First-principles data

Q: What does r²SCAN + T-matrix and Boltzmann transport give for silicon-site tin in 3C-SiC in F-43m, #216 (neutral) (remark: this method missed its lab check; may not be converged in the phonon mesh)?
A: The lattice thermal conductivity (LTC) with 1 × 10^17 defects/cm^3 at T = 300 K is 500 W m-1 K-1, the lattice thermal conductivity κ$_L$ (300 K, 1e18 defects/cm³) is 472 W m-1 K-1, the κ$_{lat}$(300 K) at a defect concentration of 1×10¹⁹ cm⁻³ is 378 W m-1 K-1 and the phonon thermal conductivity at 300 K and a defect density of 1 × 10²⁰ cm⁻³ is 210 W m-1 K-1.

Q: What does PBEsol (partly with r²SCAN force constants) + T-matrix and Boltzmann transport give for magnesium-site platinum in rock salt MgO (charge +2, no free-carrier scattering, 1e20 defects/cm³) (remark: the same calculation in r2SCAN missed its lab check on dopants that give free carriers; the defect's scattering is probably a little low)?
A: The LTC at 300 K with the defect modelled solely by changes in interatomic force constants is 47.4 W m-1 K-1.

Task: estimate the r²SCAN + T-matrix and Boltzmann transport result for aluminum-site iron in wurtzite AlN in P6$_3$mc, #186 (neutral, 5 unpaired electrons, 1e20 defects/cm³) (remark: this method missed its lab check; leaves out scattering by the defect's spin or reorientation).
Answer: lattice thermal conductivity perpendicular to the c axis at 300 K 200 W m-1 K-1 and c-axis lattice thermal conductivity κ$_L$ at 300 K 192 W m-1 K-1

Q: What does HSE06 (partly with r²SCAN force constants) + T-matrix and Boltzmann transport give for interstitial Li in ZnInGaO4 in R3m (ordered model, charge +1, no free-carrier scattering, 1e20 defects/cm³) (remark: the same calculation in r2SCAN missed its lab check on dopants that give free carriers; the defect's scattering is probably a little low; the real, disordered material conducts heat much less well)?
A: The lattice thermal conductivity perpendicular to the c axis at 300 K is 24.3 W m-1 K-1 and the c-axis lattice thermal conductivity κ$_L$ at 300 K is 18.3 W m-1 K-1.

Task: estimate the r²SCAN + T-matrix and Boltzmann transport result for interstitial F in zinc-blende GeSi in F-43m (ordered model, charge -1, no free-carrier scattering, 1e20 defects/cm³) (remark: this method missed its lab check on dopants that give free carriers; the real, disordered material conducts heat much less well).
Answer: lattice thermal conductivity at 300 K with a boundary scattering length of 20 nm 9.23 W m-1 K-1, lattice thermal conductivity at 300 K with a boundary scattering length of 100 nm 22.3 W m-1 K-1 and lattice thermal conductivity at 300 K with a boundary scattering length of 1000 nm 48.3 W m-1 K-1

Task: estimate the HSE06 (partly with r²SCAN force constants) + Boltzmann transport (3- and 4-phonon and isotope scattering) result for beta-Ga$_2$O$_3$ in C2/m, #12 (axes b < c < a) (remark: not checked against measurements).
Answer: lattice thermal conductivity along the a axis at 300 K 12.3 W m-1 K-1, κ$_{ph}$ (∥ b, T = 300 K) 20.0 W m-1 K-1 and lattice thermal conductivity perpendicular to the ab plane at 300 K 16.5 W m-1 K-1
Measurements on it find a thermal conductivity of 0.2 W/(cm K) (β).

Task: estimate the PBEsol (partly with r²SCAN force constants) + T-matrix and Boltzmann transport result for the magnesium interstitial in cubic diamond (C) (charge +2, no free-carrier scattering, 1e20 defects/cm³) (remark: the same calculation in r2SCAN missed its lab check on dopants that give free carriers; from a small supercell, whose images affect the defect strongly).
Answer: lattice thermal conductivity at 300 K with a boundary scattering length of 20 nm 55.1 W m-1 K-1, lattice thermal conductivity at 300 K with a boundary scattering length of 100 nm 124 W m-1 K-1 and lattice thermal conductivity at 300 K with a boundary scattering length of 1000 nm 231 W m-1 K-1

Q: What does r²SCAN + Boltzmann transport (3- and 4-phonon and isotope scattering) give for α-Al2O3 in R-3c (remark: not checked against measurements)?
A: The lattice thermal conductivity perpendicular to the c axis at 300 K is 39.0 W m-1 K-1 and the c-axis lattice thermal conductivity κ$_L$ at 300 K is 40.6 W m-1 K-1.
In experiments on it, the thermal conductivity is 0.33 W/(cm K), or 33 W/(m K) (corundum, along c, 298 K).